DFT results

## WRu (P4/nmm)
MS1 results
density of states within about 0.2 eV of the Fermi energy: 0.981 states/eV per atom

## SrNiTeO6 (P312, no. 149)
MGGAC results
calculated electronic band gap: 1.98 eV